Simulation summary

We ran an independent-particle absorption spectrum (r2SCAN+rVV10, shifted to G0W0's gap) on BaNb2Te4 (Pmm2) (remark: on G0W0's gap) and found that its α(1064 nm) is 10.39 per μm, its birefringence (λ = 1064 nm) is 1.348 and its index of refraction at 1064 nm is 4.38.